With DFT (r2SCAN), we obtain for La4AgAu3 (Pm) an electrons per atom (filled shells, Au 5d) of 9.5 and a band centre from the Fermi level (filled shells, Au 5d) of -5.02 eV.

Calculations on Y2ScAu2 (#127) with DFT (r2SCAN) yield a log moment slope with log volume of 1.78 and a hydrostatic bulk modulus of 83.3 GPa.

Calculations on LaPtGe (#44) with DFT (r2SCAN) yield a mean interband ε2 from 800 to 2500 nm of 24.

Calculations on Ti4FeRu3 (Pmmm) with DFT (r2SCAN) yield a states at the Fermi level per eV per atom of its element (Ti 3d) of 0.25, a states at the Fermi level per eV per atom of its element (Fe 3d) of 0.25 and a states at the Fermi level per eV per atom of its element (Ru 4d) of 0.10.

With DFT (r2SCAN), we obtain for Sc2Rh5Si3 (Cmc21) a plasma frequency of 2.05 eV, a rms Fermi velocity of 2.57 ×10⁵ m/s, a resistivity times mean free path of 31.8 ×10⁻¹⁶ Ω m², a lowest plasma frequency of 0.81 eV, a highest plasma frequency of 2.69 eV and a resistivity times mean free path along best axis of 19.7 ×10⁻¹⁶ Ω m².

Calculations on CaPtGe (#14) with DFT (r2SCAN) yield a reflectance (450 nm) of 47 %, a reflectance (550 nm) of 49 %, a reflectance (633 nm) of 53 % and a reflectance (650 nm) of 54 %.

Calculations on Sr3ScP3 (P21/c) with r2SCAN+rVV10 yield a hole mass (along b) of 1.2 m_e, a hole mass (at 20° from [101]) of 6.3 m_e and a hole mass (along [10−1]) of 25 m_e.

With DFT (r2SCAN), we obtain for Zn3GaAl3 (#176) a colour CIELAB (L*) of 98, a colour CIELAB (a*) of 0.00, a colour CIELAB (b*) of 0.00 and a colour CIELAB (C*) of 0.00.